[ωB97X-D3(BJ)] the gas-phase reaction Hf(CH3O)3Cp + SiH(OSiH3)3 → Hf(Si(OSiH3)3)(CH3O)3 + CpH, second reactant: a molecular model of a hydride; surface modeled: silica: r(Hf–C) of the reacting bond in the first reactant = 2.51 Å, Mayer bond index for the Hf-C bond that reacts in the first reactant = 1.56, Hirshfeld charge q_Hf in reactant 1 = 0.73 e, r(H-Si) for the reacting bond of reactant 2 = 1.47 Å, Mayer bond index for the H-Si bond that reacts in the second reactant = 0.97